Crystal & Symmetry & experiment & Functional & Remark & ΔH$_f$ [eV/atom] \\
\hline
tetragonal Sr$_2$HfSnO$_6$ & No. 87 & - & revTPSS & doubtful: it includes the strain energy of another functional's geometry & -2.90 \\
K3TaO8 & I-42m & - & LAK & doubtful: it includes the strain energy of another functional's geometry & -1.67 \\
Pt₂ReS₈Sn & Cm, No. 8 & - & rVV10 & - & -0.40 \\
rhombohedral CaAg$_4$Sb$_2$ & No. 166 & - & r²SCAN & doubtful: it includes the strain energy of another functional's geometry & -0.32 \\
monoclinic Ge$_2$Sb$_2$SeTe$_4$ & No. 8 & - & GGA-PBE & doubtful: it includes the strain energy of another functional's geometry & -0.07 \\
PdPtTe2 & R3m & - & rev-vdW-DF2 & doubtful & -0.24 \\
murashkoite (FeP) & - & formation enthalpy -30 kcal/mol, or -0.65 eV/atom (298 K) & GGA-PBEsol & - & -0.71 \\
orthorhombic Pb$_2$TiSnO$_6$ & No. 25 & - & GGA-PBE & - & -1.84 \\